DFT results

r²SCAN run on Rb, (001) film, ~11 Å thick (remark: doubtful) finished: D(E) averaged from about 0.2 eV below to about 0.2 eV above EF = 1.110 states/eV per atom
r²SCAN run on C2InZnZr4 (#187) finished: D(E) averaged from about 0.2 eV below to about 0.2 eV above EF = 0.612 states/eV per atom